Crystal; Space group; Functional; Refractive index at long wavelengths; Electronic permittivity; Refractive index at 589 nm; Birefringence at long wavelengths; Birefringence at 589 nm; Onset of direct absorption at 1 per μm [eV]
orthorhombic KCeCuTe3; Cmcm; r2SCAN+rVV10 shifted to the HSE06 gap; 2.95; 8.69; 3.39; 0.507; 0.762; 1.52